Formula, Space group, Theory, Result
ThAgSnH, P3m1, r2SCAN+rVV10, density 9.81 g/cm^3; crystal binding energy relative to isolated atoms 4.27 eV atom⁻¹; DOS(E_F) 0.026 per eV per atom
ThBeGe, "P63/mmc, hexagonal", r2SCAN, density 8.87 g/cm^3; ΔE vs. competing phases -83 meV atom⁻¹; crystal binding energy relative to isolated atoms 5.25 eV atom⁻¹; DOS(E_F) 0.18 per eV per atom
CsMo2SbO8, "Pcc2, orthorhombic", r2SCAN, density 4.60 g/cm^3; ΔE vs. competing phases 10 meV atom⁻¹; crystal binding energy relative to isolated atoms 5.13 eV atom⁻¹
CsY2S3, "P-3m1, trigonal", r2SCAN, density 4.31 g/cm^3; ΔE vs. competing phases 11 meV atom⁻¹; crystal binding energy relative to isolated atoms 5.14 eV atom⁻¹; DOS(E_F) 0.24 per eV per atom
K2ICl3, R-3m, PBE, density 2.23 g/cm^3; ΔE vs. competing phases 12 meV atom⁻¹; crystal binding energy relative to isolated atoms 2.63 eV atom⁻¹
Na2SrSe2, P-3m1, PBEsol, density 3.57 g/cm^3
Pd3Al7, "Im-3m, cubic", r2SCAN, density 5.09 g/cm^3; ΔE vs. competing phases 51 meV atom⁻¹; crystal binding energy relative to isolated atoms 4.30 eV atom⁻¹; DOS(E_F) 0.25 per eV per atom
Cs3Ag3P2, R-3m, r2SCAN, density 5.11 g/cm^3; ΔE vs. competing phases -54 meV atom⁻¹; crystal binding energy relative to isolated atoms 2.59 eV atom⁻¹
La2SiO4I2, P21/c, r2SCAN+D4, density 5.08 g/cm^3; ΔE vs. competing phases 7 meV atom⁻¹
BiSbO3, "F-43m, cubic", r2SCAN+rVV10, density 7.29 g/cm^3; ΔE vs. competing phases 72 meV atom⁻¹; crystal binding energy relative to isolated atoms 4.14 eV atom⁻¹
KNb2O5, "I-4m2, tetragonal", PBEsol, density 5.14 g/cm^3; DOS(E_F) 0.12 per eV per atom
LaMgPb, "I4/mmm, tetragonal", r2SCAN, density 6.86 g/cm^3; ΔE vs. competing phases -59 meV atom⁻¹; DOS(E_F) 0.44 per eV per atom